PBE run on ErNi9P5 [P63/mmc] finished: volume = 12.8 Å³ per atom
MACE-MPA-0+D3(BJ) (machine-learned potential) run on CaSrSn2O6 [Amm2] finished: volume = 13.5 Å³ per atom
SevenNet-l3i5 (machine-learned potential) run on KLiTa2O6 [R3], +3% [0001] uniaxial strain finished: volume = 13.1 Å³ per atom
PBEsol run on GaAl3P3As [R3m] finished: volume = 21.0 Å³ per atom
rev-vdW-DF2 run on MoVTe4 [P-6m2], under biaxial strain of -1.5% in the (0001) plane finished: volume = 24.7 Å³ per atom
PBEsol run on YIn2GaN4 [I4/mmm] finished: volume = 12.4 Å³ per atom
PBE run on Ga4PAsSb2 [P1], +1.5% uniaxial strain along [100] finished: volume = 26.2 Å³ per atom
PBE run on CoPt2NiSi4 [Pm] finished: volume = 13.6 Å³ per atom